| compound | functional | remark | result |
|---|---|---|---|
| gas-phase dissociation MoCl3(PMe3)2⁻ → MoCl2(PMe3)2⁻ + Cl | ωB97M-V//ωB97X-D3(BJ) | not checked against measurements; a ground state's spin is unsure | ΔE_diss(0 K) 4.77 eV |
| single Cu adatom on a pseudomorphic Cu overlayer one atomic layer thick on Ir(111) | transition-state theory on RPBE with r²SCAN+rVV10's prefactor | not checked against measurements; the added element's arrangement is assumed; only a scale, as the barrier is under 3 kT | hopping rate per path in the easiest direction at 100 °C 1.4e+11 s⁻¹; hopping rate per path in the easiest direction at 250 °C 3.1e+11 s⁻¹; hopping rate per path in the easiest direction at 400 °C 4.8e+11 s⁻¹ |